| Formula | Space group | Case | Theory | Remark | Result | measured |
|---|---|---|---|---|---|---|
| (1 0 0)-oriented tetragonal Li₂KF₃ surface | I4/mmm, no. 139 | thickness t = 3.8 Å | N12-SX | - | calculated VBM–CBM gap 7.53 eV | - |
| (112̄0)-oriented rhombohedral ordered Cd₀.₅Zn₀.₅S₀.₇₅Te₀.₂₅ surface | R3m, no. 160 | thickness t = 4.0 Å | N12-SX | - | calculated lowest direct band-gap energy E_dir 3.421 eV | - |
| (112̄0)-oriented rhombohedral In₄AuSb surface | R3̄m, no. 166 | thickness t = 6.9 Å | HSE12s | - | work function Φ 4.05 eV | - |
| Ti3IrCo2 | P-3m1 | (10-10) surface, 3.7 Å film | SevenNet-0 (machine-learned potential) | - | surface energy 1.85 J/m² | - |
| C15 Cr₂Ta | - | Ag_{Ta} center, 1 in every 8 substituted | r²SCAN+SOC | - | near-Fermi-level density of states (DOS, window half-width ≈ 0.4 eV) 0.791 states/eV per atom | - |
| YCoSi | P4/nmm | neutral Si-on-Co antisite, 24-atom cell | PBEsol | - | mean outward displacement of first-shell atoms from the defect site 0.106 Å; largest displacement of a host atom 0.121 Å | - |
| cubic ordered Sc₃Mg₀.₅Zn₀.₅O | Fm3̄m, no. 225 | - | HSE06 | - | enthalpy of formation -1.35 eV/atom | - |
| trigonal InGeS₃ | P3̄1m, no. 162 | 2D slab, 4-layer | MS0 | - | calculated lowest direct band-gap energy E_dir 2.358 eV | - |
| Ti2Co2Ni2GaAl | P-4m2 | neutral Co vacancy, 32-atom cell | PBEsol | - | near-Fermi-level density of states (DOS, window half-width ≈ 0.4 eV) 0.836 states/eV per atom; spin polarization ratio near the Fermi energy -2.35 %; net magnetic moment of the simulation cell (spin only) 1.914 μB; maximum local spin moment 0.340 μB | - |
| Ca2PdH4 | I4/mmm | neutral Cu interstitial, 35-atom cell, from the pure elements | LDA | doubtful: it includes the strain energy of another functional's geometry | formation enthalpy 0.71 eV | - |
| trigonal In₃NiPd | P3̄m1, no. 164 | - | PET-OMat-S (machine-learned potential) | - | G_Hill 36.92 GPa; VRH-averaged elastic modulus E 97.14 GPa; C11 125.8 GPa; C12 66.34 GPa; C13 60.26 GPa; C33 168.6 GPa | - |
| orthorhombic IrV₂Ti | Ama2, no. 40 | - | r2SCAN | - | average volume per atom 14.1 A^3/atom | - |
| CsRbPb2Bi2 | Imm2 | (010) surface, 7.0 Å film | HSE06 | - | valence band maximum below the vacuum level 3.66 eV | - |
| La2W2O9 | P-1 | Pr substituting for La (site 1 of 2), 1 in 4 | PBEsol | doubtful | ΔE_sub 0.72 eV | - |
| monoclinic AlBi₂ScO₆ | P2₁/c, no. 14 | - | r2SCAN | - | lowest Γ-point phonon frequency excluding acoustic modes (imaginary reported as negative) 41.04 cm^-1 | - |
| tetragonal GaZn₂AgS₄ | I4̄2m, no. 121 | - | PET-MAD-S 1.6 (machine-learned potential) | - | G_Hill 25.58 GPa; VRH-averaged elastic modulus E 68.32 GPa; C11 92.43 GPa; C12 59.71 GPa; C13 58.75 GPa; C33 84.91 GPa | - |
| (1 1 0)-oriented tetragonal Ag₃Ti₄ surface | I4/mmm, no. 139 | thickness t = 10.2 Å | EAM (force field) | - | surface energy 1.22 J/m² | - |
| rhombohedral Bi₂AsSe | R3̄m, no. 166 | - | r2SCAN | - | lattice parameter a 4.127 Å; unit cell dimension c 22.45 Å; mass density 8.603 g/cm^3; average distance from each atom to its closest neighbor 3.004 Å; min. internuclear distance 2.978 Å | - |
| FeAuSb4 | P2/m | (110) surface, 9.4 Å film | r2SCAN | - | near-Fermi-level density of states (DOS, window half-width ≈ 0.2 eV) 0.365 states/eV per atom | - |
| CaBaAsF | - | (101) slab, film thickness ~8 Å, plane indexed on the ordered lattice, Zn replacing the outermost Ca atoms | EV93 | - | electron affinity (EA) 2.49 eV | - |
| monoclinic ordered Hf₀.₅Ti₀.₅S₀.₅Se₁.₅ | C2/m, no. 12 | 2D slab, 1L | r²SCAN+D3(BJ) | - | valence band maximum below the vacuum level 5.69 eV | - |
| (112̄0)-oriented rhombohedral CsClF₆ surface | R3̄m, no. 166 | thickness t = 8.6 Å | HSE06 | - | calculated VBM–CBM gap 3.97 eV | - |
| monoclinic Ni₈LaP₂ | C2/m, no. 12 | - | r²SCAN+rVV10 | - | near-Fermi-level density of states (DOS, window half-width ≈ 0.4 eV) 0.723 states/eV per atom | - |
| monoclinic W₃TiO₈ | P2, no. 3 | - | vdW-DF-cx | doubtful: it includes the strain energy of another functional's geometry | enthalpy of formation -2.34 eV/atom | - |
| tetragonal Ru₃VSi₂ | P4/mmm, no. 123 | - | HSE06 | - | near-Fermi-level density of states (DOS, window half-width ≈ 0.4 eV) 0.237 states/eV per atom; spin polarization ratio near the Fermi energy 54.41 %; maximum local spin moment 1.333 μB | - |
| TiNbO4 | - | (110) film, about 7 Å thick ({100} on the underlying tetragonal axes) | r2SCAN | - | work function Φ 4.37 eV | - |
| kesterite SnZnCu₂Se₄ | I4̄, no. 82 | B_{Sn} center, 1 in every 4 substituted | HSE06 | - | calculated maximum gap around the Fermi energy 0.972 eV; calculated E_gap (HOMO-LUMO) 0.000 eV | undoped SnZnCu2Se4 (kesterite, I-4): band gap 1.0 eV (approximate value) |
| (112̄0)-oriented rhombohedral AlCu₂Ca surface | R3m, no. 160 | thickness t = 8.3 Å | HSE06 | - | near-Fermi-level density of states (DOS, window half-width ≈ 0.2 eV) 0.502 states/eV per atom | - |
| PdAl | P213 | - | optB88-vdW | doubtful | near-Fermi-level density of states (DOS, window half-width ≈ 0.2 eV) 0.248 states/eV per atom | - |
| Cd2Zn2S3Se | P2 | I substituting for Se, 1 in 4 | HSE06 | - | calculated maximum gap around the Fermi energy 2.127 eV; calculated E_gap (HOMO-LUMO) 0.000 eV | - |
| (1 0 0)-oriented tetragonal ordered CdSe₀.₈Te₀.₂ surface | I4̄, no. 82 | thickness t = 19.5 Å | GAM | doubtful: it includes the strain energy of another functional's geometry | surface energy 0.52 J/m² | - |
| CdZn3Se2Te2 | P3m1 | Al substituting for Cd, 1 in 4 | mBEEF | doubtful: it includes the strain energy of another functional's geometry | ΔE_sub 0.52 eV | - |